Simulation summary

Task: estimate the DFT-PBEsol result for a Zn-for-Hg substitution (next to 4 Te) in HgCd2SeTe2 (P3m1, trigonal) (x_Zn = 25%).
Answer: computed occupied-unoccupied gap 0.000 eV